Simulation summary

The initial uptake of bis(ethylcyclopentadienyl)ruthenium after the inhibitor butylamine (100 Pa; a full layer wherever it stays) on uncovered Ru(0001) compared with a SiOCH surrogate, methylated amorphous SiO₂ carrying 2.8 Si-bound CH₃ and 1.4 OH per nm² (precursor at 10 Pa) was studied in transition-state theory on r2SCAN+rVV10 (no better than guessing on published processes) (remark: this method missed its lab check on sticking probabilities; first steps on ideal surfaces, not a film's selectivity; one patch of a glass that a learned potential made; the slab may have a lower form; this approach missed its lab check on selectivity; uptake on Ru(0001) is rough; uptake on SiOCH may be too high), where its log10 of the relative uptake rate on Ru(0001) versus SiOCH at 250 °C equals 14.0 and its log10 of the relative uptake rate on Ru(0001) versus SiOCH at 350 °C equals 10.9.